DFT results

When CoF₉Mg₂Tl₃ (P-3m1) is calculated with r2SCAN+U, the field gradient Vzz (Mg) is 0.011 ×10²¹ V/m², the field gradient's asymmetry (Mg) is 0.02, the quadrupole coupling size (Mg) is 0.051 MHz, the highest NQR line (Mg) is 0.015 MHz, the field gradient Vzz (Co) is 8.96 ×10²¹ V/m² and the field gradient's asymmetry (Co) is 0.00.
We ran DFT-r2SCAN on Na₂O₄PtZn (P2/m) and found that its electron mass (along b) is 0.79 m_e, its electron mass (at 7° from the normal to the bc plane) is 0.89 m_e and its electron mass (at 7° from c) is 1.3 m_e.
When Nb₄RhS₈ (P6₃/mmc) is calculated with DFT-r2SCAN, the unscreened plasma energy of free electrons is 1.74 eV, the least unscreened plasma energy over polarisations is 1.58 eV, the lowest plasmon is 21.55 eV, the sunlight absorbed by an opaque piece is 61 %, the daylight through a 10 nm film is 43 % and the width of hyperbolic range is 0.00 eV.
When AcGaLa₂N₄ (Cmcm) is calculated with DFT-r2SCAN, the electron mass (along a) is 0.27 m_e, the electron mass (along b) is 0.53 m_e and the electron mass (along c) is 0.75 m_e.